First-principles data

According to r2SCAN on r2SCAN+rVV10 geometries, a surface Zr atom (bonded to 6 O, and to O of the adsorbate; 1.6 Å below the adsorbate-free surface's top heavy atom) beside reacted BuPO3H2 (split into C4H10O3P (on Zr) and H (on O)) on hydroxylated monoclinic ZrO2(-111), with 4.5 bridging OH per nm² (coverage 0.75 per nm²) (remark: other products may be lower) has a Bader charge of Zr (ground state) of 2.65 e and a Bader charge of Zr (with the core hole, counting its charge) of 2.70 e.